Computed values

Task: estimate the HSE06@PBE result for AlGaN2 (No. 156).
Answer: calculated band gap 4.20 eV

Q: What does r²SCAN give for NaLiCO3 (lithium sodium carbonate) (No. 12) (remark: doubtful: it includes the strain energy of another functional's geometry)?
A: The formation energy is -1.87 eV per atom.

Q: What does r²SCAN give for a zirconium atom occupying a tantalum lattice site in Co6NbTa (No. 225) (1 of 4 replaced)?
A: The density of states within about 0.4 eV of the Fermi level is 0.869 states/eV per atom.

Task: estimate the r²SCAN result for the (110) surface of CoNiSi4 (I41/amd) (7.5 Å film).
Answer: work function 5.10 eV

Task: estimate the PBE0@PBE result for the (111) surface of C (Fd-3m) (22.7 Å film, hydrogen-capped).
Answer: calculated smallest direct gap 3.825 eV
When bulk C (diamond, Fd-3m) is measured, the smallest direct gap is 7.5 eV (approximate).

Q: What does PBE give for a (0 1 0)-oriented surface of Ge3Si6C (No. 8) (t_film = 3.8 Å)?
A: The electron affinity is 4.30 eV.

Q: What does PBEsol give for Ni substituting for Ag (site 2 of 3) in LiAg2Br3 (P2/m) (1 in 8) (remark: doubtful: the moment doesn't fit the electron count, so bands are partly filled on this k-mesh)?
A: The net spin moment of the cell is 1.111 μB and the largest spin moment on one atom is 0.876 μB.

Q: What does PBE give for AlCuAg (No. 44) (remark: doubtful: it includes the strain energy of another functional's geometry)?
A: The formation energy is -0.09 eV per atom.